Calculated properties

formula & symmetry & method & remark & net spin moment [μB/atom] \\
\hline
rhombohedral PbO & R$\bar{3}$, no. 148 & SCAN & - & 0.00 \\
orthorhombic NbTl$_{3}$S$_{4}$ & Pnma, no. 62 & r2SCAN+rVV10 & - & 0.00 \\
LiLaYTaO6 & Pc & r2SCAN & - & 0.00 \\
monoclinic Cr$_{3}$MnO$_{6}$ & P2$_{1}$, no. 4 & r2SCAN+U & the magnetic order is undecided & 0.10 \\
orthorhombic Pd$_{2}$LaBa & Pmmn, no. 59 & r2SCAN & - & 0.00 \\
orthorhombic Cd$_{2}$Ca$_{6}$As$_{2}$S$_{5}$ & Cmmm, no. 65 & r2SCAN & - & 0.00 \\
monoclinic V$_{10}$Mg$_{11}$O$_{21}$ & Cm, no. 8 & r2SCAN & - & 0.00 \\
tetragonal Cd$_{3}$Te$_{2}$Br$_{2}$ & P$\bar{4}$m2, no. 115 & r2SCAN+rVV10 & - & 0.00 \\
monoclinic Hf$_{12}$BaC$_{3}$N$_{12}$ & C2/m, no. 12 & r2SCAN & - & 0.00 \\
trigonal Si$_{30}$BC$_{28}$N & P3, no. 143 & r2SCAN & - & 0.00 \\
cubic Sn$_{6}$PrLa & Fm$\bar{3}$m, no. 225 & r2SCAN & 4f moments left out & 0.00 \\
TlPbRu2O7 & Imma & r2SCAN & - & 0.00 \\
tetragonal AlRe & P4/nmm, no. 129 & r2SCAN & - & 0.00 \\
rhombohedral Mo$_{2}$ZrC$_{2}$ & R$\bar{3}$m, no. 166 & r2SCAN & - & 0.00 \\
Zr3C2As2 & R-3m & r2SCAN & - & 0.00 \\
Li3NbS4 & P-43m & r2SCAN & - & 0.00 \\